Computed values

compound; case; method; remark; result
a-InGaZnO4 at a low density of 5.53 g/cm³; O atom (neighbours Ga at 1.90 Å (which has 4 O), Ga at 1.94 Å (5 O), Zn at 2.12 Å (5 O), In at 2.17 Å (6 O)), defect-free, quenched sample 5, 1 eV broadening, energy scale calibrated to ZnO's measured peak; r2SCAN with a full core hole; "not checked against measurements; a learned potential made the glass"; "O K-edge XANES peak height (absolute cross section, peak 1 of 2) 1.22 Mb; maximum cross-section σ_max of O K-edge absorption peak 2 of 2 0.56 Mb"
amorphous In-Ga-Zn oxide (In:Ga:Zn = 2:3:1); O atom (neighbours Ga at 1.84 Å (which has 4 O), Ga at 1.86 Å (5 O), Zn at 1.92 Å (5 O)), defect-free, quenched sample 2, 1 eV broadening, energy scale calibrated to ZnO's measured peak; r2SCAN with a full core hole; "not checked against measurements; a learned potential made the glass"; "O K-edge XANES peak height (absolute cross section, peak 1 of 3) 0.98 Mb; maximum cross-section σ_max of O K-edge absorption peak 2 of 3 1.01 Mb; peak absorption cross section σ_peak at the oxygen K edge (3rd peak out of 3) 0.92 Mb"
a-In–Ga–Zn–O with cation ratio In:Ga:Zn = 2:1:3; "O atom (neighbours Zn at 1.89 Å (which has 5 O), Ga at 1.92 Å (4 O), Zn at 1.97 Å (4 O), In at 2.45 Å (6 O); 3.93 Å from the defect) at an O vacancy (charge +2; the missing O was bonded to 2 In, 1 Ga and 1 Zn; nearest metals In at 2.2 Å, Ga at 2.3 Å, In at 2.3 Å, Zn at 2.9 Å and Zn at 3.4 Å), 1 eV broadening, energy scale calibrated to ZnO's measured peak"; LAK with a full core hole on r2SCAN geometries; "not checked against measurements; a learned potential made the glass; includes a lasting rearrangement of the glass"; "O K-edge XANES peak height (absolute cross section, peak 1 of 3) 0.67 Mb; maximum cross-section σ_max of O K-edge absorption peak 2 of 3 1.06 Mb; peak absorption cross section σ_peak at the oxygen K edge (3rd peak out of 3) 0.45 Mb"
amorphous indium-gallium oxide (2:1 In:Ga); "O atom (neighbours Ga at 1.97 Å (which has 4 O), In at 2.17 Å (5 O), In at 2.22 Å (6 O), In at 2.24 Å (5 O); 2.65 Å from the defect) at an O vacancy (charge 0; the missing O was bonded to 4 In; nearest metals In at 1.8 Å, In at 1.9 Å, In at 2.4 Å, In at 2.5 Å and Ga at 3.5 Å), 1 eV broadening, energy scale calibrated to ZnO's measured peak"; LAK with a full core hole on r2SCAN geometries; "not checked against measurements; a learned potential made the glass"; "O K-edge XANES peak height (absolute cross section, peak 1 of 3) 1.57 Mb; maximum cross-section σ_max of O K-edge absorption peak 2 of 3 0.54 Mb; peak absorption cross section σ_peak at the oxygen K edge (3rd peak out of 3) 0.66 Mb"
a-In–Ga–Zn–O with cation ratio In:Ga:Zn = 1:1:2; O atom (neighbours Zn at 1.88 Å (which has 4 O), Zn at 2.04 Å (4 O), In at 2.12 Å (6 O), Zn at 2.14 Å (5 O)), defect-free, quenched sample 6, 1 eV broadening, energy scale calibrated to ZnO's measured peak; r2SCAN with a full core hole; "not checked against measurements; a learned potential made the glass"; "O K-edge XANES peak height (absolute cross section, peak 1 of 3) 1.02 Mb; maximum cross-section σ_max of O K-edge absorption peak 2 of 3 0.82 Mb; peak absorption cross section σ_peak at the oxygen K edge (3rd peak out of 3) 0.35 Mb"
amorphous indium-zinc oxide (1:2 In:Zn); mean spectrum of 8 random O atoms, defect-free, quenched sample 1, 1 eV broadening, energy scale calibrated to ZnO's measured peak; r2SCAN with half a core hole; "not checked against measurements; a learned potential made the glass"; "O K-edge XANES peak height (absolute cross section, peak 1 of 2) 1.03 Mb; maximum cross-section σ_max of O K-edge absorption peak 2 of 2 0.90 Mb"
amorphous gallium-zinc oxide (2:1 Ga:Zn); "O atom (neighbours Ga at 1.86 Å (which has 4 O), Ga at 1.87 Å (4 O), Zn at 1.98 Å (4 O); 2.4 Å from the defect) at an O vacancy (charge +2; the missing O was bonded to 2 Ga and 1 Zn; nearest metals Zn at 1.7 Å, Ga at 2.2 Å, Ga at 2.6 Å, Ga at 3.1 Å and Zn at 3.1 Å), 1 eV broadening, energy scale calibrated to ZnO's measured peak"; LAK with a full core hole on r2SCAN geometries; "not checked against measurements; a learned potential made the glass; includes a lasting rearrangement of the glass"; "O K-edge XANES peak height (absolute cross section, peak 1 of 2) 1.47 Mb; maximum cross-section σ_max of O K-edge absorption peak 2 of 2 0.47 Mb"